Calculated properties

DFT (PBEsol) run on Ca2Al3Se6 [C2/m, monoclinic] finished: bulk modulus = 54 GPa